Within DFT (PBEsol), the gold indium palladium antimonide AuIn2Pd2Sb (space group R-3m, no. 166) is found to have a ρ_calc of 10.56 g/cm^3, an average nearest-neighbor distance ⟨dNN⟩ of 2.739 Å, a unit-cell parameter a of 4.384 Å, a c-axis length of 21.57 Å and an average distance from the Pd site to its first coordination shell of 2.663 Å.
Within DFT (PBEsol), the La-Au-Zn-In compound LaAu4ZnIn (space group I-4m2, no. 119) is found to have a ρ_calc of 13.47 g/cm^3, an average nearest-neighbor distance ⟨dNN⟩ of 2.799 Å, a unit-cell parameter a of 7.077 Å, a c-axis length of 5.451 Å and an average nearest-neighbor distance at the 20-coordinate La site of 3.468 Å.
Ba2AlO3Br (space group P4/nmm, no. 129) was studied in r2SCAN meta-GGA, where its ρ_calc equals 5.480 g/cm^3, its average nearest-neighbor distance ⟨dNN⟩ equals 2.324 Å, its unit-cell parameter a equals 3.938 Å, its c-axis length equals 16.79 Å and its average nearest-neighbor distance at the 5-coordinate Al site equals 1.958 Å.
Ti2MoAl3 (space group Cmmm) was studied in r2SCAN meta-GGA, where its ρ_calc equals 4.838 g/cm^3, its average nearest-neighbor distance ⟨dNN⟩ equals 2.700 Å, its unit-cell parameter a equals 4.061 Å, its b-axis lattice constant equals 10.94 Å, its c-axis length equals 4.212 Å and its average nearest-neighbor distance at the 12-coordinate Mo site equals 2.795 Å.
the barium silver chloride BaAg2Cl8 (space group I422, no. 97) was studied in DFT (PBEsol), where its ρ_calc equals 3.425 g/cm^3, its average nearest-neighbor distance ⟨dNN⟩ equals 2.377 Å, its unit-cell parameter a equals 7.004 Å, its c-axis length equals 12.58 Å and its average distance from the Cl site to its first coordination shell equals 2.303 Å.
Within HSE06 hybrid DFT, HgCd5S4Te2 (space group R3, no. 146) is found to have a ρ_calc of 5.548 g/cm^3, an average nearest-neighbor distance ⟨dNN⟩ of 2.598 Å, a unit-cell parameter a of 7.490 Å, a c-axis length of 21.18 Å and an average nearest-neighbor distance at the 4-coordinate Cd site of 2.659 Å.
Within DFT (PBEsol), ScAu4 (space group C2/m) is found to have a ρ_calc of 16.06 g/cm^3, an average nearest-neighbor distance ⟨dNN⟩ of 2.863 Å, a unit-cell parameter a of 9.239 Å, a b-axis lattice constant of 4.026 Å, a c-axis length of 6.536 Å and an interaxial angle β in the conventional cell of 134.9 degrees.
TlK4CuO2S (space group P4/mmm, no. 123) was studied in HSE06 hybrid DFT, where its ρ_calc equals 3.312 g/cm^3, its average nearest-neighbor distance ⟨dNN⟩ equals 2.456 Å, its unit-cell parameter a equals 5.250 Å, its c-axis length equals 8.885 Å and its average nearest-neighbor distance at the 2-coordinate Tl site equals 2.649 Å.